Computed values

Q: What does HSE03 give for a Ge dopant on a Mn site (4-fold site) in cubic LaMn₇O₁₂ (substituted fraction x = 1/14)?
A: The total magnetization of the cell is 53 μ_B and the largest local spin magnetic moment μ_spin is 3.746 μ_B.

Q: What does DFT-PBEsol give for Zr₁₂ON₃ (No. 149)?
A: The DOS near E_F (about ±0.4 eV) is 0.794 states/eV per atom and the ΔE_mix vs. P3̄1c Zr₃O and P3̄1c Zr₃N is 0.996 meV atom⁻¹.

Q: What does DFT-PBEsol give for a (001) film of Fe2Ir5Ni2 (about 11 Å thick (on the ordered crystal's own axes), with Mn for the outermost Fe)?
A: The computed band gap E_g is 0.00 eV.

Q: What does DFT-r2SCAN give for a Ni dopant on an Au site (site 1 of 3) in Au₅Cu₃ (No. 65) (substituted fraction x = 1/20) (remark: doubtful: the k-mesh, or the interpolation on it, may be too coarse)?
A: The lattice parameter a is 7.399 Å, the cell length b is 8.106 Å and the cell length c is 4.037 Å.

Q: What does DFT-r2SCAN give for a neutral Au monovacancy in CaAuAs (No. 157) (calculated in a cell of 27 atoms)?
A: The computed HOMO-LUMO gap is 0.000 eV.

Task: estimate the DFT-PBEsol result for a Bi dopant on a Se site (site 2 of 3) in ordered BaSe₁.₅S₀.₅ (No. 1) (substituted fraction x = 1/18).
Answer: computed HOMO-LUMO gap 0.000 eV

Task: estimate the HISS result for a Hf₅Ru₄Ni(110) slab (No. 123) (9.0 Å slab) (remark: doubtful: it includes the strain energy of another functional's geometry).
Answer: surface energy per unit area 2.52 J m-2

Task: estimate the HSE06+D3 result for a nanosheet of YHSe₂ (No. 11) (thickness of 2 layers).
Answer: cleavage energy E_cl 0.20 J m-2

Q: What does DFT-PBEsol give for a neutral Bi monovacancy in Ba₃ScBi₂O₉ (No. 164) (pure-element reservoirs, 30-atom supercell)?
A: The formation enthalpy is 8.19 eV.

Task: estimate the HISS result for a neutral Mo monovacancy in Zr₃Nb₂MoN₆ (No. 187) (calculated in a cell of 48 atoms).
Answer: DOS near E_F (about ±0.4 eV) 0.323 states/eV per atom

Task: estimate the DFT-r2SCAN result for a neutral Sn monovacancy in ScPdSn (No. 190) (calculated in a cell of 36 atoms).
Answer: DOS near E_F (about ±0.4 eV) 0.462 states/eV per atom

Q: What does DFT-r2SCAN give for Ba3SrSn2O8 (Amm2)?
A: The electron effective mass is 0.39 mₑ.

Task: estimate the DFT (LDA) result for a Pt₇AlGe₂(100) slab (No. 139) (7.9 Å slab).
Answer: DOS near E_F (about ±0.2 eV) 0.569 states/eV per atom

Q: What does DFT-PBEsol give for a Cu dopant on a Pt site (site 1 of 2) in RhPt₃ (No. 123) (+2.4% biaxial strain in the (001) plane, 1/24 doping)?
A: The DOS near E_F (about ±0.4 eV) is 1.543 states/eV per atom.

Q: What does HSE12s give for TaNiPdAu (No. 22)?
A: The θ_D^el is 266.1 K.

Q: What does SevenNet-0 (machine-learned potential) give for Ni₆CuAgSnPb₁₁ (No. 6)?
A: The E_f is 0.06 eV/atom.

Q: What does DFT-HSE06 give for LiLaO₂ (No. 129)?
A: The computed band gap E_g is 2.64 eV.

Q: What does DFT-HSE06 give for a (100) film of LaPdGaAl2 (about 9 Å thick ({100} on the underlying tetragonal axes), with In for the outermost Al)?
A: The DOS near E_F (about ±0.2 eV) is 0.623 states/eV per atom.

Task: estimate the DFT-HSE06 result for an Y₂PTe(112̄0) slab (No. 166) (4.1 Å slab) (remark: doubtful).
Answer: DOS near E_F (about ±0.2 eV) 0.714 states/eV per atom

Task: estimate the DFT-HSE06 result for a MgSc₄AgZn₂(112̄0) slab (No. 166) (7.2 Å slab).
Answer: DOS near E_F (about ±0.2 eV) 0.807 states/eV per atom

Q: What does GAM give for ordered AuInTe₁.₇₅Se₀.₂₅ (No. 8)?
A: The hole effective mass (harmonic mean over directions) is 0.513 mₑ and the ΔE_mix vs. I4̄2m AuInTe₂ and I4̄2m AuInSe₂ is 2.237 meV atom⁻¹.

Q: What does EAM (force field) give for a CoNi₅(010) slab (No. 65) (10.4 Å slab)?
A: The surface energy per unit area is 2.31 J m-2.

Q: What does DFT-HSE06 give for FrMnBr₃ (No. 194) (remark: not the ground state)?
A: The largest local spin magnetic moment μ_spin is 4.621 μ_B.

Q: What does r²SCAN+D3(BJ) give for a Ra₂LuMoO₆(110) slab (No. 225) (8.9 Å slab)?
A: The surface energy per unit area is 1.51 J m-2.